DFT results

Calculations on VFe (Pm-3m) with DFT-r2SCAN yield a plasma frequency of 5.72 eV, a rms Fermi velocity of 4.30 ×10⁵ m/s, a resistivity times mean free path of 6.80 ×10⁻¹⁶ Ω m² and a spin polarisation of current of 21 %. With DFT-r2SCAN, we obtain for tetragonal Pd-Pt-Zn compound Pd₂Pt₆Zn (P4₂/mnm) a plasma frequency of 4.80 eV, a rms Fermi velocity of 3.79 ×10⁵ m/s, a resistivity times mean free path of 9.42 ×10⁻¹⁶ Ω m², a lowest plasma frequency of 4.47 eV, a highest plasma frequency of 4.95 eV and a resistivity times mean free path along best axis of 8.65 ×10⁻¹⁶ Ω m². Calculations on LaNbAsO (P4/nmm) with DFT-r2SCAN yield a plasma frequency of 2.94 eV, a rms Fermi velocity of 4.78 ×10⁵ m/s, a resistivity times mean free path of 31.5 ×10⁻¹⁶ Ω m², a lowest plasma frequency of 0.25 eV, a highest plasma frequency of 3.60 eV and a resistivity times mean free path along best axis of 21.2 ×10⁻¹⁶ Ω m². With r2SCAN+rVV10, we obtain for orthorhombic Ba-Ir-Bi compound BaIrBi₂ (Cmcm) a plasma frequency of 2.99 eV, a rms Fermi velocity of 4.64 ×10⁵ m/s, a resistivity times mean free path of 29.5 ×10⁻¹⁶ Ω m², a lowest plasma frequency of 1.81 eV, a highest plasma frequency of 3.89 eV and a resistivity times mean free path along best axis of 19.5 ×10⁻¹⁶ Ω m². With r2SCAN+rVV10, we obtain for monoclinic NiS₂ (nickel sulfide) (P2₁/c) a plasma frequency of 0.28 eV, a rms Fermi velocity of 1.35 ×10⁵ m/s, a resistivity times mean free path of 940 ×10⁻¹⁶ Ω m², a lowest plasma frequency of 0.26 eV, a highest plasma frequency of 0.31 eV and a resistivity times mean free path along best axis of 812 ×10⁻¹⁶ Ω m². With DFT-r2SCAN, we obtain for tetragonal Ba-Mg-Ag-Sn compound Ba₂Mg₃AgSn₄ (P4̄m2) a plasma frequency of 3.10 eV, a rms Fermi velocity of 5.33 ×10⁵ m/s, a resistivity times mean free path of 29.8 ×10⁻¹⁶ Ω m², a lowest plasma frequency of 2.00 eV, a highest plasma frequency of 3.52 eV and a resistivity times mean free path along best axis of 24.3 ×10⁻¹⁶ Ω m². Calculations on monoclinic Ag-Bi compound AgBi₂ (C2/m) with r2SCAN+rVV10 yield a plasma frequency of 7.94 eV, a rms Fermi velocity of 12.8 ×10⁵ m/s, a resistivity times mean free path of 10.4 ×10⁻¹⁶ Ω m², a lowest plasma frequency of 7.20 eV, a highest plasma frequency of 8.69 eV and a resistivity times mean free path along best axis of 8.99 ×10⁻¹⁶ Ω m². With DFT-r2SCAN, we obtain for Nb2ZnIn (I4/mmm) a plasma frequency of 5.06 eV, a rms Fermi velocity of 7.02 ×10⁵ m/s, a resistivity times mean free path of 14.6 ×10⁻¹⁶ Ω m², a lowest plasma frequency of 3.73 eV, a highest plasma frequency of 5.61 eV and a resistivity times mean free path along best axis of 12.4 ×10⁻¹⁶ Ω m². With DFT-r2SCAN, we obtain for orthorhombic RhVO₄ (rhodium vanadium oxide) (Cmmm) a plasma frequency of 2.77 eV, a rms Fermi velocity of 2.79 ×10⁵ m/s, a resistivity times mean free path of 18.8 ×10⁻¹⁶ Ω m², a lowest plasma frequency of 2.43 eV, a highest plasma frequency of 3.01 eV and a resistivity times mean free path along best axis of 16.1 ×10⁻¹⁶ Ω m². With r2SCAN+rVV10, we obtain for Rb2Ag2VTe4 (C222) a plasma frequency of 0.92 eV, a rms Fermi velocity of 2.03 ×10⁵ m/s, a resistivity times mean free path of 122 ×10⁻¹⁶ Ω m², a lowest plasma frequency of 0.51 eV, a highest plasma frequency of 1.15 eV and a resistivity times mean free path along best axis of 78.7 ×10⁻¹⁶ Ω m². Calculations on hexagonal Sr₅Al₅Ge (strontium aluminum germanide) (P6̄m2) with DFT-r2SCAN yield a plasma frequency of 2.50 eV, a rms Fermi velocity of 4.34 ×10⁵ m/s, a resistivity times mean free path of 36.1 ×10⁻¹⁶ Ω m², a lowest plasma frequency of 2.41 eV, a highest plasma frequency of 2.54 eV and a resistivity times mean free path along best axis of 34.1 ×10⁻¹⁶ Ω m². With DFT-r2SCAN, we obtain for Ca2PaIr2 (C2/c) a plasma frequency of 1.93 eV, a rms Fermi velocity of 2.82 ×10⁵ m/s, a resistivity times mean free path of 39.7 ×10⁻¹⁶ Ω m², a lowest plasma frequency of 1.62 eV, a highest plasma frequency of 2.37 eV and a resistivity times mean free path along best axis of 28.0 ×10⁻¹⁶ Ω m². Calculations on tetragonal BaIn₄Ge₂ (barium indium germanide) (P4₂/mnm) with DFT-r2SCAN yield a plasma frequency of 4.04 eV, a rms Fermi velocity of 6.21 ×10⁵ m/s, a resistivity times mean free path of 20.3 ×10⁻¹⁶ Ω m², a lowest plasma frequency of 3.57 eV, a highest plasma frequency of 4.85 eV and a resistivity times mean free path along best axis of 14.6 ×10⁻¹⁶ Ω m². Calculations on tetragonal Pt-Ag-Zn compound Pt₁₅AgZn₄ (P4/mmm) with DFT-r2SCAN yield a plasma frequency of 5.24 eV, a rms Fermi velocity of 4.33 ×10⁵ m/s, a resistivity times mean free path of 8.87 ×10⁻¹⁶ Ω m², a lowest plasma frequency of 4.89 eV, a highest plasma frequency of 5.41 eV and a resistivity times mean free path along best axis of 8.17 ×10⁻¹⁶ Ω m². Calculations on tetragonal Ti-Ga-Al compound Ti₄Ga₅Al (P4/m) with DFT-r2SCAN yield a plasma frequency of 3.50 eV, a rms Fermi velocity of 3.78 ×10⁵ m/s, a resistivity times mean free path of 16.2 ×10⁻¹⁶ Ω m², a lowest plasma frequency of 2.85 eV, a highest plasma frequency of 3.78 eV and a resistivity times mean free path along best axis of 14.9 ×10⁻¹⁶ Ω m². With r2SCAN+rVV10, we obtain for rhombohedral Pd₂Te₃ (palladium telluride) (R3̄m) a plasma frequency of 6.47 eV, a rms Fermi velocity of 8.49 ×10⁵ m/s, a resistivity times mean free path of 10.3 ×10⁻¹⁶ Ω m², a lowest plasma frequency of 6.15 eV, a highest plasma frequency of 6.63 eV and a resistivity times mean free path along best axis of 9.97 ×10⁻¹⁶ Ω m².